Calculated properties

crystal, symmetry, system, method, result
CuAl2AsSe2, I-4m2, "Sb substituting for Se, 1 in 10", DFT (r2SCAN), total spin magnetic moment of the cell 1 μ_B; maximum site-projected spin moment 0.167 μ_B
Sn2 Ta1, P3_112, "neutral tantalum on the tin site, supercell of 27 atoms", DFT (PBEsol), "near-Fermi-level density of states (DOS, window half-width ≈ 0.4 eV) 0.440 states/eV per atom"